{"formula": "α-aluminium oxide", "sg": "R3̄c", "case": "complex of a N-on-O substitution and a C-on-O substitution, charge +2, spin 1/2, about C1 symmetry, nucleus: Al with 5 O at 1.84 to 1.99 Å and 1 C at 2.15 Å, 2.15 Å from the atom with the most spin", "xc": "HSE06 hybrid DFT", "remark": "the isotropic part lacks core polarization", "isotropic hyperfine parameter a for ²⁷Al [MHz]": 32.0, "axial part b of the aluminum-27 hyperfine interaction (A∥ = A_iso + 2b) [MHz]": 6.54}
{"formula": "amorphous In-Ga-Zn-O (In:Ga:Zn = 1:2:1)", "case": "Zn atom (bonded to 4 O; to 5 O without the defect; 3.63 Å from the defect) at an O vacancy holding two H (charge +2; as one H on metal and a hydroxyl; the missing O was bonded to 1 In, 2 Ga and 1 Zn; nearest metals Ga at 1.7 Å, Ga at 2.2 Å, In at 2.4 Å, Zn at 2.5 Å and Zn at 3.6 Å)", "xc": "r2SCAN meta-GGA", "remark": "not checked against measurements; a learned potential made the glass; without the cell's charged background, about 0.2 eV higher per unit of positive charge; with the core hole its sign may differ", "initial-state Zn 1s core-level shift (CLS) from the mean Zn binding energy in the defect-free film [eV]": 0.32, "initial-state Zn 1s core-level shift (CLS) from the same atom's binding energy in the pristine structure [eV]": 0.46}
{"formula": "gaseous AsCl2Br⁻", "case": "doublet, anion of: bromodichloroarsine", "xc": "ωB97X-D3(BJ)", "shortest distance from the central arsenic atom to a ligand chlorine atom [angstrom]": 2.187, "largest As–Cl separation between centre and ligand [angstrom]": 2.413, "R_As–Br [angstrom]": 2.644, "smallest Br–As–Cl valence angle [°]": 92, "largest Br–As–Cl bond angle [°]": 176, "angle Cl-As-Cl [°]": 92}
{"formula": "breaking of the Mo-O bond in a cluster model of MoO₃, MoO₂(OH)-OMoO₂OH, on reaction with HBr in the aqueous phase", "case": "route starting with metal binding of the new group, in 1 M pre-associated etchant with 3 extra explicit solvent waters", "xc": "r2SCAN-D4/SMD//B3LYP-D4", "remark": "this method missed its lab check; the vibrations don't confirm a saddle; includes the metal's uptake of water; the metal may hold too few waters; forms with a further bridge, which can be much lower, were left out", "relative free energy of TS2 at 25 °C (Mo-O cleavage, separated reactants taken as zero) [kJ/mol]": 32.0}
{"formula": "MoP", "sg": "P-6m2", "case": "free-standing 1.78 nm thick (11-20) film, 11 atomic layers, 300 K, current along [0001]", "xc": "PBEsol on rescaled r2SCAN geometries", "remark": "not checked against measurements; functionals differ widely on its moments", "ballistic conductance per unit width at E − EF = -0.2 eV [G₀/nm]": 11.5, "ballistic conductance per unit width at E − EF = -0.1 eV [G₀/nm]": 11.1, "ballistic conductance per unit width at E − EF = +0.1 eV [G₀/nm]": 13.7, "ballistic conductance per unit width at E − EF = +0.2 eV [G₀/nm]": 13.7}
{"formula": "bare AlN(0001) with a (2×2) Al adatom reconstruction", "case": "reaction H2(g) → H* + H* (dissociative adsorption; H goes to the Al rest atom and H to the Al adatom) at an adatom and the nearest rest atom (bare Al and bare Al), in-plane supercell area of 1.00 nm²", "xc": "transition-state theory on r2SCAN+rVV10", "remark": "this method missed its lab check on barriers", "base-10 logarithm of the forward reaction rate (s⁻¹ per vacant site) for the gaseous reactant at 1 Torr and 1100 °C": 4.6, "base-10 logarithm of the forward reaction rate (s⁻¹ per vacant site) for the gaseous reactant at 1 Torr and 1350 °C": 4.6, "base-10 logarithm of the forward reaction rate (s⁻¹ per vacant site) for the gaseous reactant at 1 Torr and 1600 °C": 4.5}
{"formula": "amorphous ternary oxide containing indium and gallium in a mole ratio of 2 to 1", "case": "Ga atom (bonded to 4 O; 2.51 Å from the defect) at an O vacancy holding one H (charge +1; as H on metal; the missing O was bonded to 1 In and 2 Ga; nearest metals Ga at 2.1 Å, Ga at 2.5 Å, In at 3.1 Å, Ga at 3.2 Å and Ga at 3.6 Å)", "xc": "LAK on r2SCAN geometries", "remark": "such values missed their lab check; a learned potential made the glass", "gallium-71 quadrupolar coupling C_Q [MHz]": -19.0}
{"formula": "OH- and H-passivated Si(100)-2×1 (one of each per dimer, OH lining one side of the row and H the other)", "case": "O atom (in a molecule with no bond to the surface; bonded to H and C; donating an H bond to O) of intact adsorbed acetic acid, adsorption density 0.85 nm⁻²", "xc": "PBEsol ΔSCF on r2SCAN+rVV10 geometries", "remark": "at best metastable, as a reacted form is lower", "O 1s core ionization energy (relative to the vacuum level of the surface with no adsorbate, calibrated using one experimental peak) [eV]": 538.04}
{"formula": "amorphous In-Ga-Zn-O (In:Ga:Zn = 1:1:2)", "case": "In atom (neighbours O at 2.05, 2.14, 2.19, 2.22, 2.25 and 2.36 Å; nearest metal Zn at 3.01 Å; 2.95 Å from the defect) at interstitial H (charge +1; as a hydroxyl; nearest metals Zn at 2.4 Å, Zn at 2.6 Å, Zn at 2.9 Å, In at 2.9 Å and In at 3.4 Å)", "xc": "LAK on r2SCAN geometries", "remark": "such values missed their lab check, which had only other elements; a learned potential made the glass", "quadrupole coupling constant C_Q of ¹¹⁵In [MHz]": -221, "EFG asymmetry parameter η": 0.58}
{"formula": "Ru(CH2CHCHCH2)(PhEt) adsorbed on Ru(0001) precovered with 1.3 PhEt per nm²", "case": "1.59 nm² cell, PhEt: ethylbenzene", "xc": "rev-vdW-DF2", "shortest adsorbate-surface Ru-Ru bond length [angstrom]": 2.56, "minimum bond length from adsorbed-species carbon to surface ruthenium [angstrom]": 2.18, "longest Ru-C bond length in the adsorbate [angstrom]": 2.48, "longest carbon-carbon bond length in the adsorbate [angstrom]": 1.54, "internal Ru-H bond length of the adsorbate [angstrom]": 1.88, "internal C-H bond length of the adsorbate [angstrom]": 1.16}
{"formula": "the reaction Rh(hfac)(CO)2(g) + 8/7 (CH3)3CNH2(g) → Rh(s) + 45/14 C2H2(g) + 8/7 HCN(g) + 4 CO(g) + 6 HF(g)", "case": "hfac: hexafluoroacetylacetonate", "xc": "CCSD(T) with measured sublimation enthalpies", "ΔH_298K for the reaction [eV]": 8.35}
{"formula": "H atom transfer from adsorbed Si₃H₈ to the Si-terminated (112) surface of tetragonal WSi₂, leaving SiH₃SiH₂SiH₂*", "xc": "RPBE//rev-vdW-DF2", "remark": "the reactant is unbound in this method, so this means little", "reaction barrier measured from the adsorbed reactant [eV]": 0.42}